| Formula | Case | Theory | Remark | Conduction band minimum below the vacuum level [eV] |
|---|---|---|---|---|
| LiAlBr4 | sheet | PBEsol | - | 3.56 |
| BiTeCl | sheet, -1.6% uniaxial strain along a shortest lattice vector | PBE+D3 | doubtful | 4.06 |
| WSeTe | sheet, +1% uniaxial strain along a shortest lattice vector, other dimensions held | PBEsol | - | 3.49 |
| GeSb2Se2Te2 | 2D sheet, -2% uniaxial strain in its plane, at right angles to a shortest lattice vector | LDA | doubtful | 4.12 |